We ran r2SCAN+rVV10 on substitutional nitrogen on the oxygen site (N_O) (next to 2 Ir and 1 Ni) in NiIrO₄ [I4₁md] (sublattice concentration 1/16) and found that its density of states within about 0.4 eV of the Fermi level is 0.432 states/eV per atom, its spin polarisation near the Fermi level is 18.18 %, its net spin moment of the cell is 3.247 μB and its largest spin moment on one atom is 1.049 μB.
When a neutral Ta vacancy in Zr5TaC2N4 [P-6m2] (48-atom cell) is calculated with hybrid DFT (HSE06), the density of states within about 0.4 eV of the Fermi level is 0.202 states/eV per atom.
When B substituting for C (site 1 of 3) in Ti2W2AlC3 [P63mc] (16.7% B) is calculated with DFT (r2SCAN), the density of states within about 0.4 eV of the Fermi level is 0.242 states/eV per atom.
When HfTiNb4Ga6 [C2/m] is calculated with r2SCAN+SOC, the density of states within about 0.4 eV of the Fermi level is 0.441 states/eV per atom.
When substitutional silver on the copper site (Ag_Cu) in CuPdHf₆ [C2/m] (sublattice concentration 1/4) is calculated with HISS, the density of states within about 0.4 eV of the Fermi level is 0.732 states/eV per atom.
We ran DFT (r2SCAN) on a neutral Y vacancy in YRh7 [Fm-3m] (32-atom cell) and found that its density of states within about 0.4 eV of the Fermi level is 1.094 states/eV per atom.
We ran DFT (PBEsol) on Ga₁₀NiLa₂ [I4/mmm] and found that its density of states within about 0.4 eV of the Fermi level is 0.284 states/eV per atom.
We ran DFT (r2SCAN) on Ni substituting for Cu (5-fold site) in Sr2AgCu3P4 [C222] (1 in 9) and found that its density of states within about 0.4 eV of the Fermi level is 0.346 states/eV per atom.
When a neutral zinc-on-zirconium antisite defect (Zn_Zr) (next to 3 Sc, 12 Zn and 1 Zr) in Zn₈Zr₃Sc [P3m1] (36 atoms per supercell) is calculated with r2SCAN+D3(BJ), the density of states within about 0.4 eV of the Fermi level is 0.725 states/eV per atom.
When Au₃Pd₁₃ [Amm2] is calculated with hybrid DFT (HSE06), the density of states within about 0.4 eV of the Fermi level is 1.026 states/eV per atom.
We ran r2SCAN+SOC on AgAu₂Pd₅ [Pbam] and found that its density of states within about 0.4 eV of the Fermi level is 1.016 states/eV per atom.
We ran DFT (PBEsol) on ZnPt₂Ca [C2/m] (remark: doubtful: it relaxed to a cell whose proportions differ from the given one's by over 8%) and found that its density of states within about 0.4 eV of the Fermi level is 0.369 states/eV per atom.
We ran DFT (PBEsol) on a neutral manganese-on-gold antisite defect (Mn_Au) (site 2 of 3) in Au₇Mn [I4/mmm] (32 atoms per supercell) and found that its density of states within about 0.4 eV of the Fermi level is 0.412 states/eV per atom, its spin polarisation near the Fermi level is -0.55 %, its net spin moment of the cell is 3.77 μB and its largest spin moment on one atom is 4.240 μB.
We ran hybrid DFT (HSE06) on substitutional lithium on the tin site (Li_Sn) in SnPd₂ [Pnma] (sublattice concentration 1/8) and found that its density of states within about 0.4 eV of the Fermi level is 0.236 states/eV per atom.
When the neutral aluminum vacancy (V_Al) in Al₂AuNb [P4/mmm] (32 atoms per supercell) is calculated with HSE03, the density of states within about 0.4 eV of the Fermi level is 0.339 states/eV per atom.
We ran DFT (PBEsol) on substitutional iron on the cobalt site (Fe_Co) (3-fold site) in Co₅B₂Si [Fmmm] (sublattice concentration 1/20) and found that its density of states within about 0.4 eV of the Fermi level is 0.961 states/eV per atom, its spin polarisation near the Fermi level is -25.25 %, its net spin moment of the cell is 8.598 μB and its largest spin moment on one atom is 1.337 μB.